Compound & Symmetry & Case & measured & Method & Formation energy [eV per atom] \\
\hline
monoclinic VCu$_{8}$Ba$_{15}$O$_{24}$ & C2, monoclinic & - & - & r2SCAN+U & -2.21 \\
cubic PdMoHf$_{2}$ & Fm$\bar{3}$m, cubic & - & - & r2SCAN meta-GGA & -0.41 \\
monoclinic IrMgO$_{4}$ & P2$_{1}$/c, monoclinic & - & - & HSE06 hybrid DFT & -1.22 \\
cubic SrCl$_{2}$ & - & - & formation enthalpy = -828.9 kJ/mol (cubic, 298 K) & r2SCAN meta-GGA & -2.85 \\
In2BiTe & P-3m1 & - & - & r2SCAN+rVV10 & -0.18 \\
rhombohedral NdRbSe$_{2}$ & R$\bar{3}$m, rhombohedral & - & - & r2SCAN+rVV10 & -2.02 \\
CaBi7Ti6O23(OH) & P1 & no spin & - & r2SCAN meta-GGA & -2.36 \\
triclinic Sn$_{8}$Ba$_{15}$NaTe$_{24}$ & P1, triclinic & - & - & HSEsol & -1.34 \\
orthorhombic WNbB & Cmcm, orthorhombic & - & - & r2SCAN meta-GGA & -0.55 \\
Sc4TaN5 & Immm & - & - & r2SCAN+rVV10 & -2.11 \\
orthorhombic Cr$_{7}$PtN$_{16}$ & Amm2, orthorhombic & - & - & r2SCAN meta-GGA & -0.09 \\
monoclinic Sc$_{5}$SiSe$_{5}$ & C2/m, monoclinic & - & - & r2SCAN meta-GGA & -1.75 \\
CaCu4Zn8 & I4/mmm & - & - & r2SCAN+rVV10 & -0.18 \\
monoclinic RuAgF$_{7}$ & P2$_{1}$/c, monoclinic & - & - & r2SCAN+rVV10 & -1.77 \\
triclinic Co$_{7}$HgSr$_{16}$Te$_{8}$O$_{48}$ & P$\bar{1}$, triclinic & - & - & r2SCAN+U & -2.21 \\
orthorhombic Mg$_{15}$GeSe$_{8}$S$_{8}$ & Fmm2, orthorhombic & - & - & r2SCANh & -1.47 \\
Mn3Pt12In & Im-3m & - & - & r2SCAN meta-GGA & -0.49 \\
Ta2W5 & R-3m & - & - & DFT-LDA & -0.10 \\
monoclinic Co$_{4}$Fe$_{5}$Ge & C2/m, monoclinic & - & - & r2SCAN meta-GGA & -0.18 \\
trigonal Cu$_{2}$CaS$_{2}$ & P$\bar{3}$m1, trigonal & - & - & HSE06 hybrid DFT & -1.12 \\
orthorhombic AlAuY & Pnma, orthorhombic & - & - & r2SCAN meta-GGA & -0.89 \\
tetragonal Lu$_{2}$H$_{3}$ & P4$_{2}$/mcm, tetragonal & - & - & r2SCAN meta-GGA & -0.65 \\
Fe13Ni3 & Amm2 & - & - & r2SCAN meta-GGA & -0.04 \\
monoclinic Bi$_{8}$Ge$_{7}$MoTe$_{20}$ & Cm, monoclinic & - & - & r2SCAN+rVV10 & -0.12 \\
hexagonal Pt$_{3}$Sc$_{3}$Li$_{2}$ & P6$_{3}$/mcm, hexagonal & - & - & r2SCAN meta-GGA & -0.97 \\
alpha-NaSbS$_{2}$ & - & - & - & r2SCAN meta-GGA & -0.81 \\
orthorhombic PtHf$_{3}$N & Cmcm, orthorhombic & - & - & r2SCAN meta-GGA & -1.39 \\
monoclinic Mo$_{4}$Sm$_{2}$SrO$_{16}$ & C2/c, monoclinic & - & - & HSE06 hybrid DFT & -2.53 \\
cubic Nb$_{3}$ZrSi$_{4}$ & Pm$\bar{3}$m, cubic & spin polarization neglected & - & r2SCAN meta-GGA & -0.34 \\
orthorhombic AlBaH$_{5}$ & Pmn2$_{1}$, orthorhombic & - & - & r2SCAN meta-GGA & -0.37 \\
GdLuI6 & R3 & - & - & r2SCAN+rVV10 & -1.57 \\
monoclinic In$_{2}$Hg$_{5}$S$_{8}$ & C2, monoclinic & - & - & r2SCAN meta-GGA & -0.38 \\